DFT results

According to a search for surface states (r2SCAN), ZnSiN₂ (zinc silicon nitride) [Pmc2₁] has a theoretical energy gap at the crystal face of 2.52 eV.